| Crystal | Symmetry | System | Method | Mean transverse strain [%] |
|---|---|---|---|---|
| Al2PAs | #115 | +2% uniaxial strain along [110] | GGA-PBEsol | -0.660 |